Computed values

Crystal	Symmetry	Case	Method	Remark	Electron band mass [m₀]
In2PI	P-6m2, #187	-	rev-vdW-DF2	doubtful	1.65
ordered Hf0.5Zr0.5I4	P2, #3	-	LDA	doubtful	2.03
Sn2PbBaO6	Amm2, #38	+1% equibiaxial strain in (001), other strain components zero	PBE	-	0.22
MnBiS3	C2/m, #12	-	rev-vdW-DF2	-	0.59
Al2GeSiO7	Cm, #8	(001) biaxial strain, ε = -0.5%	PBE	-	0.45
Mn2HgO4	C2/c, #15	-	PBE	-	0.45
rock-salt SrS	-	-	LAK	-	0.43
FeAsS	P21/c, #14	(100) biaxial strain, ε = -2%	LDA	-	2.38